DFT results

A (112)-oriented surface of FeSm2BaS5 (space group No. 140) was studied in r2SCAN meta-GGA, where its work function equals 4.61 eV. Within r2SCAN meta-GGA, a (111)-oriented surface of AuFe3N (space group No. 221) is found to have a work function of 5.24 eV. Within the study of a defect (r2SCAN, along one configuration coordinate), a Ge dopant on a Cu site (Ge_Cu) in In2HgCu2S5 (space group No. 8) is found to have a width of the defect's emission band at half its height, at 300 K of 0.32 eV and a defect's Huang-Rhys factor of 10.5. Within GW (G₀W₀@r2SCAN), SnTi15Sr4Ba12O48 (space group No. 160) (start: r²SCAN) is found to have a computed band gap of 4.23 eV. diopside (MgCaSi2O6) was studied in HSE06 hybrid DFT, where its computed band gap equals 7.03 eV. Within r2SCAN, against HSE06's band edges, interstitial Ga in fergusonite LuNbO4 (space group C2/c) is found to have a defect's donor level, below the conduction-band bottom of 0.90 eV, a defect's acceptor level, above the valence-band top of 4.57 eV and a defect's deepest level, from the nearer band edge of 1.57 eV. Within r2SCAN+rVV10, ordered CdTe0.75Se0.25 (space group No. 215) is found to have a volume of 33.0 Å³/atom. Within r2SCAN meta-GGA, BiAuAs (space group No. 198) is found to have a formation energy of 0.01 eV/atom. Ta2ZnO6 (space group No. 60) was studied in r2SCAN meta-GGA, where its bulk modulus equals 182 GPa. Within the study of a defect (r2SCAN+rVV10, against HSE06's band edges), a Bi dopant on a Se site (Bi_Se) in ordered MgTe0.5Se0.5 (space group No. 160) is found to have a defect's formation energy in mid-gap, under the growth that favours it of 1.04 eV. Within HSE06 hybrid DFT, MoZrO5 (space group No. 15) is found to have an electronic permittivity of 3.34, a lowest optical vibration at Γ of 45 cm⁻¹ and a highest vibration at Γ, with the longitudinal shift of 1008 cm⁻¹. Within r2SCAN meta-GGA, TiHf12N7 (space group No. 148) is found to have a formation energy of -1.32 eV/atom. YWB4 (space group Immm) was studied in r2SCAN meta-GGA, where its formation energy equals -0.41 eV/atom. Within r2SCAN meta-GGA, Ca3Ni7B2 (space group R-3m) is found to have a bulk modulus of 114 GPa. Within r2SCANh, Li8CrO6 (space group P63cm) (remark: the magnetic order is undecided) is found to have a magnetic moment of 0.00 μB/atom. Within r2SCAN meta-GGA, ordered Ta0.0625Nb0.9375B (space group No. 35) is found to have a shear modulus of 211 GPa and a Young's modulus of 503 GPa.